Calculated properties

crystal; system; method; remark; simultaneous adsorption energy of both reactant molecules (below zero when bound) [eV]
α-cristobalite SiO2(101) surface with 4.9 single silanols/nm²; etch step (*CH2)SiF(CH3)2 + HF(g) + NH3(g) → *CH3 + NH3(g) + SiF2(CH3)2(g) (HF breaking the last Si-C back bond, with NH3 as the proton's relay), in-plane cell area of 1.63 nm²; HSE06-D3(BJ)//r2SCAN+rVV10 with a CCSD(T) cluster correction; "not checked against measurements; a proton is already shared or passed in the adsorbed state"; -1.34